DFT results

| crystal | space group | method | remark | energy of mixing from In3GaSe4 and In3GaS4 in the Pm structure [meV/atom] |
|---|---|---|---|---|
| monoclinic ordered In0.75Ga0.25Se0.25S0.75 | Pm, #6 | PBE+D3 | doubtful: it includes the strain energy of another functional's geometry | 4.178 |